Simulation summary

We ran scalar-relativistic r2SCAN on the Te + Pb system (two neutral atoms in free space) (minimum-energy electronic state among those found) and found that its energy of the next electron configuration found above the lowest (0.45 Å apart) is 0.01 eV, its energy of the next electron configuration found above the lowest (0.5 Å apart) is 0.05 eV, its energy of the next electron configuration found above the lowest (0.6 Å apart) is 0.20 eV, its energy of the next electron configuration found above the lowest (0.8 Å apart) is 0.30 eV and its energy of the next electron configuration found above the lowest (0.9 Å apart) is 0.36 eV.
When the Cr + Tc system (two neutral atoms in free space) (minimum-energy electronic state among those found) is calculated with scalar-relativistic r2SCAN, the energy of the next electron configuration found above the lowest (0.3 Å apart) is 0.81 eV, the energy of the next electron configuration found above the lowest (0.35 Å apart) is 0.54 eV, the energy of the next electron configuration found above the lowest (0.5 Å apart) is 0.20 eV, the energy of the next electron configuration found above the lowest (0.6 Å apart) is 0.04 eV, the energy of the next electron configuration found above the lowest (0.7 Å apart) is 0.53 eV and the energy of the next electron configuration found above the lowest (0.8 Å apart) is 0.47 eV.
We ran scalar-relativistic r2SCAN on the Nb + Xe system (two neutral atoms in free space) (minimum-energy electronic state among those found) and found that its energy of the next electron configuration found above the lowest (2.2 Å apart) is 0.77 eV, its energy of the next electron configuration found above the lowest (2.4 Å apart) is 0.89 eV, its energy of the next electron configuration found above the lowest (2.6 Å apart) is 0.67 eV, its energy of the next electron configuration found above the lowest (2.8 Å apart) is 0.48 eV and its energy of the next electron configuration found above the lowest (3 Å apart) is 0.33 eV.
When an isolated pair of neutral Ge and Kr atoms (lowest electronic state found) is calculated with scalar-relativistic r2SCAN, the energy of the next electron configuration found above the lowest (0.25 Å apart) is 0.24 eV, the energy of the next electron configuration found above the lowest (0.5 Å apart) is 0.19 eV, the energy of the next electron configuration found above the lowest (0.6 Å apart) is 0.62 eV and the energy of the next electron configuration found above the lowest (2.8 Å apart) is 0.81 eV.
When an isolated pair of neutral Cu and Nb atoms (lowest electronic state found) is calculated with scalar-relativistic r2SCAN, the energy of the next electron configuration found above the lowest (1.2 Å apart) is 0.89 eV, the energy of the next electron configuration found above the lowest (1.3 Å apart) is 0.87 eV, the energy of the next electron configuration found above the lowest (1.4 Å apart) is 0.74 eV, the energy of the next electron configuration found above the lowest (1.5 Å apart) is 0.58 eV, the energy of the next electron configuration found above the lowest (1.6 Å apart) is 0.37 eV and the energy of the next electron configuration found above the lowest (1.8 Å apart) is 0.01 eV.
We ran scalar-relativistic r2SCAN on the Sc + Tc system (two neutral atoms in free space) (minimum-energy electronic state among those found) and found that its energy of the next electron configuration found above the lowest (1.8 Å apart) is 0.44 eV and its energy of the next electron configuration found above the lowest (2 Å apart) is 0.51 eV.
We ran scalar-relativistic r2SCAN on the H + Ta system (two neutral atoms in free space) (minimum-energy electronic state among those found) and found that its energy of the next electron configuration found above the lowest (0.7 Å apart) is 0.10 eV, its energy of the next electron configuration found above the lowest (0.8 Å apart) is 0.09 eV, its energy of the next electron configuration found above the lowest (1 Å apart) is 0.04 eV, its energy of the next electron configuration found above the lowest (1.1 Å apart) is 0.05 eV, its energy of the next electron configuration found above the lowest (1.2 Å apart) is 0.05 eV and its energy of the next electron configuration found above the lowest (1.3 Å apart) is 0.28 eV.
We ran scalar-relativistic r2SCAN on the Zn + Kr system (two neutral atoms in free space) (minimum-energy electronic state among those found) and found that its energy of the next electron configuration found above the lowest (0.45 Å apart) is 0.20 eV, its energy of the next electron configuration found above the lowest (0.5 Å apart) is 0.69 eV, its energy of the next electron configuration found above the lowest (0.6 Å apart) is 0.06 eV and its energy of the next electron configuration found above the lowest (0.7 Å apart) is 0.80 eV.